the reaction 2 Ni(EtCp)2(g) + 3 [Al(CH3)2Cl]2(g) + 5/2 H2(g) → Ni2Al3(s) + 3 Al(CH3)Cl2(g) + 4 cyclo[C(CHCH3)CHCHCHCH](g) + 9 CH4(g) was studied in ωB97M(2) with measured sublimation enthalpies and rev-vdW-DF2's formation energy of the solid (remark: the same calculation in ωB97M-V missed its lab check), where its reaction enthalpy at 298 K equals 1.15 eV.
F bound to the Ti vacancy in titanium monocarbide (TiC) (space group Fm-3m) (F adjacent to 5 Ti and 2 C, with off-site displacement of host C) was studied in RPBE on rescaled r²SCAN geometries (remark: not checked against measurements; the lone vacancy reconstructs, with host C displaced off the lattice sites), where its binding energy of interstitial F to the vacancy (positive if they attract, without zero-point energy) equals 3.31 eV and its binding energy of interstitial F to the vacancy (positive if they attract, with zero-point energy from r2SCAN) equals 3.30 eV.
An ordered monolayer of the carboxylic acid C12H25NO2 (R-COOH → RCOO* + ½ H2, R = 11-aminoundecyl) on pristine RuAl(110) (coverage 3.99 molecules nm⁻², 1 per surface cell) was studied in optB88-vdW on rev-vdW-DF2 geometries (remark: not checked against measurements; r2SCAN+rVV10's magnetism here may be an artefact; noisy by about 0.05 eV), where its work function of the uncoated surface equals 4.91 eV.
Within r²SCAN+rVV10, the etch reaction LaCl3(s) + 3 HBr(g) → LaBr3(g) + 3 HCl(g) of bulk crystalline LaCl3 (space group P63/m) is found to have an overall reaction energy per atom removed of 3.31 eV.
Within PBEsol on HSE06 geometries, a S_{Si}-S_{Si} pair in silicon (Si) (charge +1, spin 1/2, about D3d symmetry, nucleus: Si with 4 Si at 2.35 to 2.37 Å, 3.8 Å from the atom with the most spin, mean of 12 alike) (remark: probably depends on the cell's size; sensitive to the k-mesh) is found to have a net spin on the atom (in its Voronoi cell) of 0.009 electrons.
Within rev-vdW-DF2, an ordered monolayer of the aminosilane C8H21NSi (O-H* + R-SiMe2(NMe2) → O-SiMe2R* + HNMe2, R = butyl) on hydroxylated rutile SnO2(110), with 4.7 terminal OH and 4.7 bridging OH per nm² (3.11 molecules per nm², 2 per cell) (remark: not checked against measurements; sensitive to the slab's thickness) is found to have a reaction energy per molecule (from the uncoated surface and the gas, negative if favourable) of -0.53 eV and a reaction energy per area (from the uncoated surface and the gas, negative if favourable) of -1.6 eV/nm².
Ge diffusing by the vacancy mechanism in Ti2CN (space group I41/amd) (ordered compound, not a random alloy, X_Ti–V_Ti pair (X = migrating atom)) was studied in optB86b-vdW on r²SCAN geometries (remark: the same calculation in r2SCAN missed its lab check; diffusion in real samples may be far faster), where its activation energy of diffusion with equilibrium vacancies (against bulk Ti) equals 9.50 eV.
An H atom (neighbours Zn at 1.59 Å (which has 3 O), Zn at 1.88 Å (4 O); nearest O at 2.40 and 2.59 Å) at an O vacancy with one H 3.9 Å away (charge -1; as H on metal; the missing O was bonded to 1 In and 3 Zn; the metals nearest to the vacant site are Zn at 1.5 Å, Zn at 1.7 Å, Zn at 1.8 Å, Zn at 2.6 Å and Zn at 2.9 Å) in a-In-Zn-O (cation ratio In:Zn = 1:3) was studied in r2SCAN (remark: such values missed their lab check, which had only other elements; a learned potential made the glass; metals trap two of the electrons, and in HSE06 such forms are almost never as stable as charge +1), where its quadrupole coupling C_Q of ²H equals 0.078 MHz and its field-gradient asymmetry η equals 0.06.
In-substituted Si3Ge (P-4m2, 0.521% of Si atoms replaced, dopant density 1.9×10²⁰ cm⁻³) (long-range-ordered alloy, q = 0 dopant with periodic images, nearest neighbors 2 Si and 2 Ge, r2SCAN lattice of the undoped host, site point group mm2, no SOC) was studied in TASK on r²SCAN geometries (remark: not checked against measurements; another form is close in energy, and other methods may prefer it; the Fermi level is uncertain), where its Fermi level below the valence band edge equals 0.103 eV and its Fermi level below the conduction band edge equals 0.796 eV.
The band of the O-H stretch of weakly hydrogen-bonded OH bonded to Si (2 modes per cell) at the reacting site after the step O-HfCl3* + O → O-HfOCl2* + Cl (earlier: HfCl4 binds at O-H and loses Cl as HCl) on α-cristobalite SiO2(101) slab bearing 4.9 single silanols (≡Si-OH) per square nanometer of surface (A_cell = 1.6 nm²) was studied in rev-vdW-DF2 (remark: not checked against measurements; the product may have lower forms), where its infrared intensity (per cell, field normal to the surface) equals 22 km/mol.
Within r²SCAN on HSE06 geometries, a Hf_{Y}-O_{i} pair in cubic yttria (space group Ia-3) (charge 0, spin 1/2, on the Y site with 6 O at a mean 2.28 Å, about C1 symmetry, nucleus: Y with 7 O at 2.24 to 2.49 Å, 2.29 Å from the atom with the most spin) (remark: this charge is never the stable one; the isotropic part lacks core polarization) is found to have an isotropic ⁸⁹Y hyperfine coupling a of 5.71 MHz and an axial ⁸⁹Y hyperfine coupling b (A∥ = a + 2b) of -0.70 MHz.
One impact of a neutral 50 eV Ar atom on hydroxylated monoclinic HfO2(-111), with 2.3 terminal OH, 2.3 bridging OH and 2.3 H2O per nm² (normal incidence aimed 1.16 Å from H and 1.18 Å from O, these being 0.2 Å above and 0.3 Å below the top respectively, slab at 0 K) was studied in r²SCAN molecular dynamics (remark: not checked against measurements; one trajectory, not a mean), where its exit angle of the reflected Ar (from the normal) equals 33 degrees and its scattering angle of the reflected Ar (from its incident direction) equals 147 degrees.